compound; symmetry; case; method; remark; result
beta-silicon nitride; -; vacant N site (VN), charge 0, spin 1/2, on the N site with 3 Si at a mean 1.73 Å, about Cs symmetry, nucleus: N with 3 Si at 1.72 to 1.75 Å, 4.59 Å from the atom with the most spin; DD-PBE0 on HSE06 geometries; -; "isotropic ¹⁴N hfcc 19.8 MHz; axial part b of the ¹⁴N hyperfine interaction (A∥ = a_iso + 2b) 2.86 MHz; ¹⁴N NQCC -2.25 MHz; spin density integrated over the atom's Voronoi cell 0.058 electrons"
GaN (gallium nitride); -; P–vacancy complex (PN–VN), charge 0, spin 1/2, about Cs symmetry, nucleus: N with 4 Ga at 1.93 to 1.97 Å, 4.69 Å from the atom with the most spin; DD-PBE0 on HSE06 geometries; -; "isotropic ¹⁴N hfcc 29.2 MHz; axial part b of the ¹⁴N hyperfine interaction (A∥ = a_iso + 2b) 3.65 MHz; ¹⁴N NQCC -0.16 MHz; spin density integrated over the atom's Voronoi cell 0.078 electrons"
AlN (aluminum nitride); -; Al-site B (BAl), charge +1, spin 1/2, about Cs symmetry, nucleus: N with 1 B at 1.53 Å and 3 Al at 1.95 to 1.99 Å, 3.18 Å from the atom with the most spin; r2SCAN on HSE06 geometries; in a test radical the isotropic part was over 25% off the all-electron value; "isotropic ¹⁴N hfcc 1.98 MHz; axial part b of the ¹⁴N hyperfine interaction (A∥ = a_iso + 2b) 1.28 MHz"
sinoite (disilicon dinitride oxide); -; Si-site Al (AlSi), charge 0, spin 1/2, about C1 symmetry, nucleus: N with 2 Si at 1.68 to 1.70 Å and 1 Al at 1.81 Å, 2.89 Å from the atom with the most spin; DD-PBE0 on HSE06 geometries; -; "isotropic ¹⁴N hfcc 5.62 MHz; axial part b of the ¹⁴N hyperfine interaction (A∥ = a_iso + 2b) 2.35 MHz; ¹⁴N NQCC -1.45 MHz; spin density integrated over the atom's Voronoi cell 0.042 electrons"
BN; F-43m; interstitial B, charge 0, spin 1/2, about C2v symmetry, nucleus: N with 4 B at 1.52 to 1.58 Å, 2.23 Å from the atom with the most spin, mean of 4 alike; PBEsol on HSE06 geometries; -; "isotropic ¹⁴N hfcc 8.84 MHz; axial part b of the ¹⁴N hyperfine interaction (A∥ = a_iso + 2b) 1.13 MHz; ¹⁴N NQCC -0.77 MHz; spin density integrated over the atom's Voronoi cell 0.019 electrons"